Simulation summary

With DFT-r2SCAN, we obtain for Cu2CdSiTe4 in I-4, no. 82 a net spin moment of 0.0 μB per atom.

With DFT-r2SCAN, we obtain for FeCo3Ni4 in P4/mmm a net spin moment of 1.4 μB per atom.

With DFT-HSE06, we obtain for K2Hf3O6(O2) in Cmcm, no. 63 a net spin moment of 0.0 μB per atom.

Calculations on La3Mg in Pm-3m, no. 221 with DFT-r2SCAN yield a net spin moment of 0.0 μB per atom.